## sodium magnesium antimonide NaMgSb (P4/nmm, no. 129)
DFT-r2SCAN results
κ_lat along the a axis at 300 K from the phonon Boltzmann equation in r2SCAN: 2.82 W/(m K)
κ_ph(300 K) parallel to b from the Peierls–Boltzmann equation at the r²SCAN level: 2.82 W/(m K)
phonon thermal conductivity along the c axis at 300 K from r2SCAN Boltzmann transport calculations: 1.66 W/(m K)
κ-weighted median phonon MFP (r2SCAN, BTE, 300 K): 18.3 nm
direction-averaged phonon thermal conductivity of the isotopically pure crystal at 300 K from the Boltzmann transport equation with r2SCAN: 2.50 W/(m K)
four-phonon contribution to the total scattering rate of heat-carrying phonons at 300 K (r2SCAN): 17.7 %

## trigonal Li2ZrF6
DFT-HSE06 results
calculated E_g: 9.05 eV

## Fe3Pt4Cu (P4/mmm)
DFT-r2SCAN results
net magnetic moment μ: 1.42 μB/atom

## K2PdTe2 (Immm)
DFT-r2SCAN results
calculated density: 4.45 g/cm^3
E_compound − E_competing phases: -32 meV/atom
atomisation energy per atom: 3.02 eV/atom

## FeSbSe (P21/c)
r2SCAN's bands fitted to HSE06's (with spin-orbit coupling) results
HSE06 band gap of the underlying bands, including spin–orbit coupling: 1.14 eV

## IrSbTe (100) surface (P213, no. 198)
DFT-r2SCAN results
E_surf: 1.05 J m⁻²

## CaCl2 (Pbcn), (221) surface
DFT-r2SCAN results
E_surf: 0.32 J m⁻²

## ordered Mg0.75Zn0.25S (Pmn21, no. 31)
DFT-r2SCAN results
B_0: 64 GPa

## lead zinc oxide PbZn2O4 (Imma, no. 74)
DFT-HSE06 results
calculated min. direct gap: 1.80 eV
calculated band gap in the presence of spin-orbit coupling: 1.82 eV
calculated density: 7.76 g/cm^3
E_compound − E_competing phases: 35 meV/atom

## Sc3SbTe3 (P21/m, no. 11)
r2SCAN+rVV10 results
calculated E_g: 0.00 eV

## niobium boride Nb3B2 (P-3m1, no. 164)
r2SCAN+rVV10 results
net magnetic moment μ: 0.00 μB/atom

## In2TeSe4 (I4/m)
HSE06 with spin-orbit coupling results
n-region electron density-of-states mass m_de: 0.62 m0
calculated minimum direct gap minus fundamental gap: 0.14 eV